With HSE06, we obtain for oxygen vacancy with 2 incorporated hydrogen atoms near the interface of amorphous HfO$_2$ on amorphous InGa$_3$Zn$_2$O$_8$ (2.5 Å into the amorphous InGa3Zn2O8 from interface 1) (remark: one site in one model; the glass itself may hold the carrier; the passivant doesn't stay bonded at the defect; includes a wider rearrangement of the stack; this method missed its lab check) a transition level above valence band of amorphous InGa3Zn2O8 (+4/+2) of 2.80 eV.